Computed values

an In dangling bond (backed by two P and one O) with added H near the interface of HfO2 on In-terminated InP(001), 1.0 Å into the InP from interface 2, the lower cation-terminated (001) face of InP against HfO2 by HSE06 (remark: one site in one model; a lower structure may be missing; a form with H as a separate proton is probably lower; not checked against measurements) → Eb (>0 bound) vs. interstitial H at 6.1 Å in InP, EF = E_VBM(InP) -1.63 eV
3C-SiC (space group F-43m), vacancy of C next to interstitial H, 3C polytype, charge 0, C2v symmetry, local vibrational mode: the highest of 2, an asymmetric Si-H-Si stretch by PBEsol at r2SCAN's lattice (remark: rough, as the stretch pulls hard on its neighbours) → harmonic frequency 1407 cm^-1
gaseous Ge(hmds)2, name: bis(bis(trimethylsilyl)amido)germanium by binary-encounter-Bethe (BEB) theory on G0W0 levels//ωB97X-D3(BJ) (remark: not checked against measurements) → electron energy at the ionization cross section maximum 68 eV
hydroxylated α-Al2O3(0001) slab bearing 15.3 bridging OH per square nanometer of surface, band of the symmetric Hf-O stretch of O bonded to C and Hf (mixed with the motion of the slab's own bonds; one mode per cell) at the reacting site after the step O-H* + Hf(OMe)4 → O-Hf(OMe)3* + MeOH, slab model with a cell area of 1.4 nm² by PBEsol (remark: not checked against measurements; the product may have lower forms; less sure, as it couples to atoms that were held; rough, from few k-points) → IR intensity per cell summed over both in-plane directions 64 km/mol
vapor-phase conversion of MoO2F2 and BCl3 into MoO2ClF and BCl2F by exchange of ligands by r2SCAN-D4//ωB97X-D3(BJ) (remark: not checked against measurements) → ΔH‡(298 K) relative to separated reactants on the singlet surface 11.1 kJ/mol
H3PO4 attack on a Si(OSiH3)(OH)2-OSiH3 cluster representing SiO2 with Si–O bond rupture in aqueous medium, 1 M etchant, 2 more waters treated explicitly, associative channel by ωB97M-V/C-PCM//B3LYP-D4 (remark: this method missed its lab check; the change with temperature is unreliable) → log10 of the Eyring rate constant per bond (s⁻¹) at 80 °C and 1 M etchant 0.8, log10 of the Eyring rate constant per bond (s⁻¹) at 160 °C and 1 M etchant 1.0
Al0.25Ga0.75As grown pseudomorphically on GaAs(001), Al atom (bonded to 1 H at 1.70 Å and 4 As at 2.44 to 2.76 Å; bonded to the added H; 3.9 Å into the Al0.25Ga0.75As from the interface) at interstitial H (charge -1; 4.8 Å into the Al0.25Ga0.75As from the interface) in a stack by HSE06 ΔSCF (remark: atoms' shifts narrowly missed their lab check; one small model of the interface; the alloy is an ordered stand-in; the frozen core made Al's shifts 12% off in test molecules) → Al 2p core-level shift relative to the same atom in the defect-free structure -0.74 eV
isolated slab with 6 metal-atom layers built from bulk ferroelectric Pca21 HfO2 in the (001) orientation, polar axis c, 1×2 cell, with 2 × (OH⁻ added on the positive face and H⁺ added on the negative face), doped with 2 N for O and 1 O vacancy per 52 Å² cell, dopants in the middle layers by one-shot HSE06 on r2SCAN+rVV10 orbitals and geometries (remark: not checked against measurements; the doped film is only metastable; sensitive to the arrangement of H; the k-mesh can miss a band edge) → ionization potential E_vac − E_VBM at the positively polarized surface 6.24 eV, ionization potential (IP) of the negative polar face 5.48 eV, E_vac − E_CBM at the positive polar face 1.95 eV, electron affinity of the negative polar surface 1.19 eV, computed energy band gap (counting any surface states) 4.28 eV
pristine Cu(110), ordered monolayer of the carboxylic acid C13H26O2 (R-COOH → RCOO* + ½ H2, R = dodecyl), grafting density 3.72 molecules/nm², 1 per simulation cell by BEEF-vdW on rev-vdW-DF2 geometries (remark: not checked against measurements) → work function Φ of the uncoated substrate 4.66 eV
gaseous Zn(NCO), name: (isocyanato)zinc by binary-encounter-Bethe (BEB) theory on Hartree-Fock orbitals with an ωB97M-V threshold (remark: this method missed its lab check) → maximum total EI cross section 7.05 Å²
amorphous In-Zn oxide (In:Zn = 5:1), O atom (bonded to 4 In and 1 Zn; 3.47 Å from the defect) at an O vacancy with one H 3.7 Å away (charge -1; as H on metal; the missing O was bonded to 3 In; the metals nearest to the vacant site are In at 1.9 Å, In at 2.0 Å, In at 2.4 Å, In at 2.7 Å and Zn at 4.0 Å) by r2SCAN (remark: not checked against measurements; a learned potential made the glass; the structure isn't a minimum in HSE06; it may ionize in a larger cell; metals trap two of the electrons, and in HSE06 such forms are almost never as stable as charge +1; without the cell's charged background, about 0.2 eV higher per unit of positive charge; with the core hole its sign may differ) → initial-state O 1s core-level binding energy shift relative to the O average in the defect-free film -0.34 eV, initial-state ΔBE(O 1s) vs. the same atom without the defect 0.02 eV
a-InGaZnO (In:Ga:Zn = 5:1:6), 36 Zn atoms, non-defective cell, melt-quench realization 6 by r2SCAN (remark: such values missed their lab check; a learned potential made the glass) → mean abs(C_Q) of Zn-67 over all sites 21.1 MHz, mean zinc-67 quadrupolar coupling magnitude C_Q for the 31 atoms with 4 oxygen nearest neighbours 21.7 MHz, mean zinc-67 quadrupolar coupling magnitude C_Q for the 5 atoms with 5 oxygen nearest neighbours 17.4 MHz